Calculated properties

We ran HSE on a neutral Pd vacancy in PdFeCl4 (space group I-4) (24-atom cell, from the pure elements) (remark: doubtful: it includes the strain energy of another functional's geometry) and found that its ΔE$_{f}$ is 1.27 eV. We ran r²SCAN on Cd substituting for Mg in MgCu2SiS4 (space group Pmn21) (1 in 4) and found that its length of lattice vector a is 7.555 Å, its b-axis length is 6.417 Å, its lattice parameter c is 6.187 Å, its mean distance between the dopant and its 4 nearest neighbours is 2.542 Å and its atomic volume change ΔΩ/Ω$_{0}$ is 1.044 %. We ran HSE on the (101) facet of copper zinc bromide (Cu$_{2}$ZnBr$_{4}$) (space group I$\bar{4}$2m) (5.0 Å slab) and found that its surface energy γ is 0.07 J/m^2. We ran DFT-LDA on the (0001) facet of intermetallic TiZn$_{6}$ (space group R$\bar{3}$m) (20.7 Å slab) (remark: doubtful: it includes the strain energy of another functional's geometry) and found that its surface energy γ is 1.63 J/m^2.